First-principles data

We ran HISS on MgScGa2 (P4/mmm) and found that its electronic DOS in a window of about ±0.2 eV centered on the Fermi energy is 0.215 states/eV per atom, its Hill-averaged shear modulus G$_{H}$ is 63.78 GPa, its E$_{VRH}$ is 149.2 GPa, its single-crystal elastic constant C11 is 147.9 GPa, its single-crystal elastic constant C12 is 24.49 GPa and its single-crystal elastic constant C13 is 42.82 GPa. When Sr$_{2}$PdAgP$_{2}$ (P-6m2) is calculated with SCAN, the electronic DOS in a window of about ±0.2 eV centered on the Fermi energy is 0.208 states/eV per atom. When MnFeSe2 (P-4m2) is calculated with r2SCAN+rVV10, the electronic DOS in a window of about ±0.2 eV centered on the Fermi energy is 0.493 states/eV per atom, the mean Fermi velocity ⟨v$_{F}$⟩ is 3.507 10⁵ m/s, the spin polarization near the Fermi level is 0.07 % and the largest single-site spin moment (m$_{max}$) is 2.872 μB. We ran DFT (PBEsol) on InGaPSb (P3m1) (-2% biaxial strain in the (0001) plane) and found that its electronic DOS in a window of about ±0.2 eV centered on the Fermi energy is 0.217 states/eV per atom, its mean Fermi velocity ⟨v$_{F}$⟩ is 3.829 10⁵ m/s, its strain energy is 6.728 meV atom⁻¹ and its ⟨σ$_{∥}$⟩ (tension positive) is -1.975 GPa. When WN (Fm-3m) is calculated with DFT (LDA), the electronic DOS in a window of about ±0.2 eV centered on the Fermi energy is 0.614 states/eV per atom, the mean Fermi velocity ⟨v$_{F}$⟩ is 8.640 10⁵ m/s and the energy relative to the WC-type phase is 392.5 meV atom⁻¹. When MgZr$_{3}$N (Pm-3m) (on the lattice of MgTi3N) is calculated with PBEsol+SOC, the electronic DOS in a window of about ±0.2 eV centered on the Fermi energy is 0.366 states/eV per atom. We ran r2SCAN+SOC on Ca$_{3}$ZnSn$_{2}$ (P4/mmm) and found that its electronic DOS in a window of about ±0.2 eV centered on the Fermi energy is 0.382 states/eV per atom. When SrPtAl$_{3}$ (I4mm) is calculated with TPSS, the electronic DOS in a window of about ±0.2 eV centered on the Fermi energy is 0.450 states/eV per atom.